Simulation summary

compound & symmetry & case & functional & remark & result \\
\hline
Nb5MnIr4 & #123 & - & HISS & - & volume 15.4 Å^3/atom \\
Ti2Rh4Ni2B & #139 & uniaxial strain ε = +1% along [110] & r2SCAN & - & lattice parameter along the a axis 5.565 Å; unit-cell parameter c 7.350 Å; crystallographic density Dx 9.273 g/cc; mean NN distance 2.135 Å; distance from titanium to the closest atom in its first coordination shell 2.683 Å; longest Ti bond length in the first coordination shell 2.784 Å \\
ZnCdHg4S2Se4 & #8 & - & revPBE0 & - & calculated VBM–CBM gap 1.28 eV \\
UBC (uranium borocarbide) & #63 & +1.6% isotropic strain within the (001) plane & HSE06 & - & near-Fermi-level density of states (DOS, window half-width ≈ 0.2 eV) 0.565 states/eV per atom; strain-induced change in total energy 9.605 meV/atom; avg. in-plane stress (+ = tension) 8.369 GPa \\
Ca3NiO4 & #167 & - & MACE-MPA-0 (machine-learned potential) & - & lowest optical phonon frequency at Γ (imaginary shown as negative) 45.72 cm-1 \\
SnIn4Se7 & #164 & - & r2SCAN+rVV10 & - & formation energy -0.62 eV atom⁻¹ \\
Zr4C2NO & #74 & - & r2SCAN & - & crystallographic density Dx 6.905 g/cc; mean NN distance 2.295 Å; lattice parameter along the a axis 6.558 Å; unit-cell parameter b 9.313 Å; unit-cell parameter c 6.598 Å \\
ordered Mg0.25Cd0.75Te & #25 & - & r2SCAN & - & total-energy difference E − E(ordered I-42m) -0.196 meV/atom \\
Cu2HgPbS2Te2 & #42 & - & r2SCAN & - & volume 26.5 Å^3/atom \\
calcite-type nickel carbonate & - & uniaxial strain ε = +1% along [1-100] & PBEsol & not the ground state & calculated VBM–CBM gap 0.80 eV \\
W3AgO8 & #12 & - & PBEsol & - & near-Fermi-level density of states (DOS, window half-width ≈ 0.4 eV) 0.310 states/eV per atom \\
BaSrRhPb & #160 & - & r2SCAN & - & near-Fermi-level density of states (DOS, window half-width ≈ 0.2 eV) 1.013 states/eV per atom \\